DFT results

We ran r2SCAN+rVV10 on C6H8ClNO3 [P21/c] and found that its carbon 2p occupation number per atom is 2.6, its mean energy of the filled carbon 2p states measured from the valence band edge is -4.98 eV, its hydrogen 1s occupation number per atom is 0.6, its mean energy of the filled hydrogen 1s states measured from the valence band edge is -6.05 eV, its oxygen 2p occupation number per atom is 4.8 and its mean energy of the filled oxygen 2p states measured from the valence band edge is -3.41 eV.
When Pt9 Ti2 Y1 [P4/mmm] is calculated with r²SCAN, the yttrium 4d occupation number per atom is 2.2, the centre of gravity of the occupied Y 4d states with respect to the Fermi energy is -3.67 eV, the titanium 3d occupation number per atom is 2.7, the centre of gravity of the occupied Ti 3d states with respect to the Fermi energy is -3.18 eV, the platinum 5d occupation number per atom is 9.0 and the centre of gravity of the occupied Pt 5d states with respect to the Fermi energy is -3.67 eV.
When Nb4FeC2 [Cmcm] is calculated with r²SCAN, the niobium 4d occupation number per atom is 4.1, the centre of gravity of the occupied Nb 4d states with respect to the Fermi energy is -3.01 eV, the iron 3d occupation number per atom is 6.7, the centre of gravity of the occupied Fe 3d states with respect to the Fermi energy is -2.44 eV, the carbon 2p occupation number per atom is 3.2 and the centre of gravity of the occupied C 2p states with respect to the Fermi energy is -4.30 eV.
We ran r²SCAN on Cu2 Mg1 Rh1 Sc4 [R-3m] and found that its scandium 3d occupation number per atom is 1.9, its centre of gravity of the occupied Sc 3d states with respect to the Fermi energy is -1.78 eV, its rhodium 4d occupation number per atom is 8.4, its centre of gravity of the occupied Rh 4d states with respect to the Fermi energy is -2.87 eV, its copper 3d occupation number per atom is 9.7 and its centre of gravity of the occupied Cu 3d states with respect to the Fermi energy is -3.18 eV.
When C18H15NO2 [P-1] is calculated with r2SCAN+rVV10, the carbon 2p occupation number per atom is 2.8, the mean energy of the filled carbon 2p states measured from the valence band edge is -4.49 eV, the hydrogen 1s occupation number per atom is 0.7, the mean energy of the filled hydrogen 1s states measured from the valence band edge is -5.09 eV, the oxygen 2p occupation number per atom is 4.6 and the mean energy of the filled oxygen 2p states measured from the valence band edge is -3.03 eV.
When C30H18F4 [P-1] is calculated with r2SCAN+rVV10, the carbon 2p occupation number per atom is 2.7, the mean energy of the filled carbon 2p states measured from the valence band edge is -5.56 eV, the hydrogen 1s occupation number per atom is 0.7, the mean energy of the filled hydrogen 1s states measured from the valence band edge is -6.68 eV, the fluorine 2p occupation number per atom is 5.2 and the mean energy of the filled fluorine 2p states measured from the valence band edge is -7.07 eV.
When sigma-Ni2P2O7 [P21/c] is calculated with r2SCAN+U, the nickel 3d occupation number per atom is 8.2, the mean energy of the filled nickel 3d states measured from the valence band edge is -2.35 eV, the phosphorus 3p occupation number per atom is 1.1, the mean energy of the filled phosphorus 3p states measured from the valence band edge is -5.91 eV, the oxygen 2p occupation number per atom is 5.1 and the mean energy of the filled oxygen 2p states measured from the valence band edge is -3.36 eV.
When Sr10Si10O [Immm] is calculated with r²SCAN, the silicon 3p occupation number per atom is 3.6, the centre of gravity of the occupied Si 3p states with respect to the Fermi energy is -2.61 eV, the oxygen 2p occupation number per atom is 5.4 and the centre of gravity of the occupied O 2p states with respect to the Fermi energy is -4.08 eV.
When Al2 Hf1 Mn1 [P4/mmm] is calculated with r²SCAN, the hafnium 5d occupation number per atom is 3.5, the centre of gravity of the occupied Hf 5d states with respect to the Fermi energy is -2.21 eV, the manganese 3d occupation number per atom is 5.6, the centre of gravity of the occupied Mn 3d states with respect to the Fermi energy is -2.77 eV, the aluminum 3p occupation number per atom is 2.3 and the centre of gravity of the occupied Al 3p states with respect to the Fermi energy is -3.27 eV.
We ran r²SCAN on Co7 Hf3 Mn2 [R-3m] and found that its hafnium 5d occupation number per atom is 3.2, its centre of gravity of the occupied Hf 5d states with respect to the Fermi energy is -2.73 eV, its manganese 3d occupation number per atom is 5.8, its centre of gravity of the occupied Mn 3d states with respect to the Fermi energy is -2.41 eV, its cobalt 3d occupation number per atom is 7.8 and its centre of gravity of the occupied Co 3d states with respect to the Fermi energy is -2.61 eV.
We ran r²SCAN on La3 Sn2 Zn4 [C2/m] and found that its lanthanum 5d occupation number per atom is 2.4, its centre of gravity of the occupied La 5d states with respect to the Fermi energy is -1.75 eV, its lanthanum 4f occupation number per atom is 0.1, its centre of gravity of the occupied La 4f states with respect to the Fermi energy is -1.26 eV, its zinc 3d occupation number per atom is 9.9 and its centre of gravity of the occupied Zn 3d states with respect to the Fermi energy is -7.19 eV.
When Ag2 Ba1 F5 [C2/m] is calculated with r2SCAN+rVV10, the silver 4d occupation number per atom is 9.6, the centre of gravity of the occupied Ag 4d states with respect to the Fermi energy is -2.24 eV, the barium 5p occupation number per atom is 6.0, the centre of gravity of the occupied Ba 5p states with respect to the Fermi energy is -11.21 eV, the fluorine 2p occupation number per atom is 5.7 and the centre of gravity of the occupied F 2p states with respect to the Fermi energy is -3.90 eV.